gas-phase dissociative electron attachment e⁻ + nHexNH2 → CH3CH2CH2CH2CH2CHNH2⁻ + H, parent molecule: hexylamine by PBE0-D3(BJ)//ωB97X-D3(BJ) (remark: not checked against measurements) => thermochemical threshold at 0 K 4.12 eV
wurtzite AlN (P63mc), Os on Al's site, in its lowest form at each charge by DD-r2SCAN (remark: not checked against measurements) => lowest principal elastic dipole moment at charge +1 and EF = Ev (positive sign: defect expands the lattice) 4.5 eV, middle principal elastic dipole moment at charge +1, Fermi level at VBM (sign convention: positive expands the crystal) 4.5 eV, elastic dipole tensor, max. principal value (q = +1, EF at VBM, > 0 for expansion) 6.0 eV
H at the Σ7 (21-30)[0001] symmetric tilt grain boundary in hcp Ru, one solute atom per 0.61 nm² by r2SCAN (remark: only its sign was checked against measurements; the host has moments that may be an artifact) => Rice-Wang embrittlement energy per solute atom, signed negative for embrittlers and positive for cohesion enhancers, solute at its lowest-energy site on either fracture surface -0.59 eV, change in work of separation per unit area (solute at its most stable site on either fracture surface) -0.15 J m⁻²
otherwise clean Si(001)-2x1 strained in plane by −1.5%, reaction SiH2Cl* → SiHCl* + H* (decomposition of an adsorbed fragment; the group's H moves to a surface Si atom that is three or more bonds from its site, and its Si atom bonds to a surface Si atom that is two bonds from its site) at the two atoms of one dimer (Si-SiH2Cl and Si-Cl), lateral cell area of 2.29 nm² by RPBE//r2SCAN+rVV10 (remark: r2SCAN+rVV10 missed its lab check on barriers; a lower path may exist) => Ea 1.68 eV, activation energy of the reverse reaction 2.35 eV
amorphous InGaZnO4 (cooled at 270 K/ps), Ga atom (bonded to 4 O; to 5 O without the defect; 2.28 Å from the defect) at an O vacancy (charge +2; the missing O was bonded to 1 In, 2 Ga and 1 Zn; nearest metals Ga at 2.1 Å, In at 2.2 Å, Ga at 2.3 Å, Zn at 2.4 Å and Ga at 3.6 Å) by r2SCAN (remark: not checked against measurements; a learned potential made the glass; without the cell's charged background, about 0.2 eV higher per unit of positive charge; with the core hole its sign may differ) => initial-state ΔBE(Ga 1s) vs. the Ga mean in the defect-free film 0.38 eV, initial-state chemical shift of the Ga 1s XPS binding energy from the same atom's defect-free value 0.47 eV
α-cristobalite SiO2(101) with 4.9 single silanols per nm², after adsorbing 1.2 HF per nm², 1.63 nm² cell by r2SCAN+rVV10 (remark: from a provisional projection) => pre-modification mean ICOHP of the back bonds to O that survive, at surface Si that becomes bonded to 1 added F -9.00 eV, ⟨ICOHP⟩ of intact Si–O backbonds, after modification, surface Si with 1 added F -9.24 eV
gas-phase DEA reaction SnH(SiH3) + e⁻ → Sn(SiH3) + H⁻ by PBE0-D3(BJ)//ωB97X-D3(BJ) (remark: not checked against measurements) => thermochemical threshold at 0 K 1.88 eV
the reaction AlBr3* → AlBr2* + Br* on Al-terminated γ-TiAl(110) by RPBE//rev-vdW-DF2 => forward activation barrier from the adsorbed reactant 0.09 eV, TS energy vs. gas-phase reactant -1.16 eV
clean (100) surface of TiN, reaction [C2H6N]* + Ru(EtCp)2 → EtCp* + [C2H6N]Ru(EtCp) (Ru(EtCp)2 = bis(ethylcyclopentadienyl)ruthenium) at a full inhibitor layer of bis(dimethylamino)dimethylsilane (bound by SiMe2(NMe2)2 → SiC4H12N* + C2H6N*; 1.1 per nm²), 1.78 nm² supercell, gas pressure 10 Pa by transition-state theory on optB88-vdW//r2SCAN+rVV10 (remark: not checked against measurements; from a constrained structure, not a true saddle; with estimated vibrations) => log10 of the rate constant from the adsorbed state in s⁻¹ at 250 °C -24.9
Hf0.5Zr0.5O2 in space group Pca2₁ (No. 29), (001) film with εxx = εyy = 0% in the film plane, one Hf16Zr16O64 SQS supercell, all polar units switched together via the tetragonal phase by LDA (remark: the same calculation in r2SCAN+rVV10 missed its lab check; real films switch at far lower fields) => theoretical intrinsic coercivity from the steepest slope of the polarization-reversal path, forward 14.6 MV/cm, Ec (intrinsic, max. path slope, backward) 14.6 MV/cm
β-Si3N4(0001) substrate with reactive-site densities of 6.0 NH2/nm² and 6.0 NH/nm², reaction N-BCl2* + NH3 → N-BCl(NH2)* + HCl (co-reactant's ligand exchange; following N-H* + BCl3 → N-BCl2* + HCl; the grafted B is bonded to one NH of the surface), lateral cell area of 1.50 nm² by r2SCAN+rVV10 => zero-point vibrational energy (ZPVE) correction to the barrier height, measured from the adsorbed state -0.04 eV, ZPE correction to the apparent activation barrier, measured from the separated reactants 0.14 eV, ΔZPE_ads before reaction 0.18 eV, zero-point energy correction to the reaction energy from the separated reactants to the separated products -0.03 eV
pristine (001) facet of m-HfO2, Cl atom (bonded to Mo) of intact adsorbed MoO2Cl2, coverage 0.95 × 10¹⁴ cm⁻² by PBEsol ΔSCF on r2SCAN+rVV10 geometries (remark: not checked against measurements; the surface is metastable, as it has a lower form; partly dissociated, with a bond stretched by over 18%; at best metastable, as a reacted form is lower; a bond of the surface opens) => Cl 2p3/2 BE shift (reference: Cl attached to Mo in MoO2Cl2 vapor) -2.65 eV
an isolated pair of neutral Li and Hg atoms, lowest electronic state found, head-on collision, by centre-of-mass energy by scalar-relativistic PBE0 (remark: not checked against measurements) => minimum internuclear distance at a collision energy of 1000 eV 0.3615 Å, minimum internuclear distance at a collision energy of 3000 eV 0.2254 Å
4H-SiC(0001) with bilayer-height steps and H termination away from the reaction site, reaction PH3(g) → PH2* + H* (dissociative adsorption) at two neighbouring atoms of a step's edge (bare C and bare C), lateral cell area of 2.62 nm² by HSE06-D3(BJ)//r2SCAN+rVV10 (remark: not checked against measurements) => binding energy before reaction (negative if bound) -1.84 eV, overall reaction energy, from the separated reactants to the product -3.84 eV
alpha-Al2O3 (R-3c, No. 167), vacancy-assisted diffusion of substitutional C on O sites, path: the lowest for long-range travel, charge -2 by PBEsol (remark: not checked against measurements) => migration barrier 4.49 eV
Langmuir–Hinshelwood step N(CH3)2* + HCOOH* → HN(CH3)2* + HCOO* on Mo(321) by optB88-vdW//rev-vdW-DF2 (remark: the same calculation in rev-vdW-DF2 missed its lab check) => ΔE‡ from the separately adsorbed reactants 1.05 eV
vapor-phase ligand metathesis of NbI5 with Si2H6 giving NbHI4 and SiH3SiH2I by ωB97X-D3(BJ) => length of the newly formed Nb–H bond in the first product 1.69 Å, Mayer bond order of the new Nb-H bond in the first product 0.92, charge on Nb in the first product from Hirshfeld population analysis 0.45 e, r_Si–I (new bond in product 2) 2.43 Å, second-product Mayer bond order for the newly created Si–I bond 1.12, partial atomic charge (Hirshfeld) of the reaction-center Si in product 2 0.19 e
gas-phase abstraction Pt(CH3)2(cod) + CH3 → Pt(cyclo[CH2CH2CHCHCH2CHCHCH])(CH3)2 + CH4, cod: 1,5-cyclooctadiene by ωB97X-D3(BJ) => ΔS_rxn at 298 K and 1 bar 6.7 J/(mol K), ΔZPE of reaction 2.6 kJ mol⁻¹
bare C54-TiSi2(001), reaction AcOH → C2H3O2* + H* (by C-H scission; AcOH = acetic acid), 1.57 nm² cell by optB88-vdW//r2SCAN+rVV10 (remark: not checked against measurements; other bonds change too; the slab has a lower form) => ΔEr for forming the adsorbed products from the non-interacting reactants -0.93 eV
regular Si atom (as a self-trapping site) near the interface of Si4O5N2 on Si(001), distance to interface 1 = 0.6 Å, in a-Si4O5N2, nearest neighbors 1 × N, 3 × O by r2SCAN (remark: one site in one model; shallow levels aren't counted) => stable charge state throughout the Si band gap 0.00 e
C interstitial at the asymmetric Σ75 (3 -4 0)/(2 -11 10) grain boundary in fcc Ir (misorientation 52.2°), site ranked 2 of 160 by stability with a machine-learned interatomic potential (1 = most stable), 0.9 solute atoms/nm² by PBEsol + Landauer transport (remark: the same calculation in r2SCAN missed its lab check on pure metals' clean boundaries) => segregation-induced change in GB specific resistance 0.019 fΩ m², area-specific resistance 0.591 fΩ m², mean electron reflectivity seen from the (3 -4 0) grain 55.1 %, mean electron reflectivity seen from the (2 -11 10) grain 54.4 %, Landauer–Büttiker conductance per unit area 0.9254 ×10¹⁵ S/m²
transition state for the gas-phase silylation reaction Rh(CH2CHCH2)3 + Si2H6 → Rh(CH2CHCH2)2(SiH3) + SiH3CH2CHCH2, singlet-state reaction by ωB97X-D3(BJ) => unsigned imaginary frequency νi 134 cm⁻¹, length of the additional Rh-Si bond between the two reactants 2.66 Å, Rh-Si Mayer bond order (extra bond between the reactants) 0.35, sum of Hirshfeld atomic charges Σq over the fragment from reactant 1 0.14 e
adsorbed PH2 on silicon-terminated MoSi2(10-11) (hexagonal polymorph) by r2SCAN+rVV10//rev-vdW-DF2 (remark: the same calculation in rev-vdW-DF2 missed its lab check; the surface itself rearranges) => formation energy (reference species: PH3(g), H2(g)) -1.64 eV
GB diffusion of Pd in fcc Au, Σ9 (221)[1-10] symmetric tilt boundary by PBEsol (remark: the same calculation in r2SCAN missed its lab check; may depend on the cell's width) => migration activation energy Em of interstitial(cy) Pd parallel to [1-10] 0.65 eV, migration activation energy Em of interstitial(cy) Pd parallel to [11-4] 0.69 eV